formula, symmetry, case, method, result
AgSe2NbO7, Cmcm, -, vdW-DF-cx, formation energy -1.25 eV per atom
Pb2HfTiO6, P4mm, -, PBEsol, density 9.279 g/cm³; mean distance to the nearest neighbour 2.070 Å; lattice constant a 3.998 Å
smithsonite (ZnCO3), "R-3c, no. 167", -, LDA, mean electron effective mass 0.68 electron masses
MnFe5Ni6, "P4/mmm, no. 123", in the unit cell of MnPt5Ni6, PBEsol, density of states within about 0.4 eV of the Fermi level 0.953 states/eV per atom; spin polarisation near the Fermi level -57.59 %; largest spin moment on one atom 3.503 μB